compound, space group, functional, result
MnAg3Zn12, P4/mmm, r²SCAN, "electrons per atom (filled shells, Mn 3d) 5.9; band centre from the Fermi level (filled shells, Mn 3d) -2.79 eV; electrons per atom (filled shells, Ag 4d) 9.8; band centre from the Fermi level (filled shells, Ag 4d) -5.78 eV; electrons per atom (filled shells, Zn 3d) 10; band centre from the Fermi level (filled shells, Zn 3d) -7.92 eV"
CaY12Co6, Im-3, r²SCAN, net moment 0.07 μB per atom
KLaCr2O8, P21/c, r²SCAN, quadrupole coupling size (La) 54.7 MHz; highest NQR line (La) 11.1 MHz
AgF6Ni, R-3, r2SCAN+U, energy above hull 26 meV/atom; density 4.75 g/cm³
LiVP2Se6, C2, r2SCAN+rVV10, hole mass (along b) 1.2 m_e; hole mass (at 4° from c) 1.7 m_e; hole mass (at 4° from the normal to the bc plane) 2.0 m_e
Eu2FGaO3, P4/nmm, r²SCAN, interband ε2 (3 eV) 1.2; interband ε2 (5 eV) 1.2
S2Sn, Ibam, r2SCAN+rVV10, mean Bader charge (Sn) 1.61 e; mean Bader charge (S) -0.80 e
Y6C2OS3, C2/m, r²SCAN, interband ε2 (3 eV) 4.6; interband ε2 (5 eV) 5.6
CaI2N2Sr3, Cm, r2SCAN+rVV10, volume 25.6 Å³ per atom
Cu5NiPt2, Pbam, r²SCAN, energy of formation -0.12 eV per atom
AgMg6Sc, P4/mmm, r²SCAN, mean Bader charge (Sc) 0.88 e; mean Bader charge (Mg) 0.43 e; mean Bader charge (Ag) -3.49 e
Ga2SnTi3, Cmmm, r²SCAN, states at the Fermi level 0.50 per eV per atom